Crystal & Space group & Method & Result \\
\hline
ordered Ge$_{0.3}$Si$_{0.7}$ & R3m & PET-MAD-S 1.6 (machine-learned potential) & elastic modulus C$_{44}$ 45.35 GPa; Poisson's ratio from the Hill-averaged bulk and shear moduli 0.244; empirical Vickers hardness estimate 7.665 GPa; aggregate compressional wave velocity V$_P$ 6.744 km s⁻¹; isotropic aggregate V$_S$ 3.924 km s⁻¹; elastic Debye temperature θ$_D$ 470.7 K \\
Hf3NbO8 & Amm2 & WC & average volume per atom 10.8 Å^3/atom \\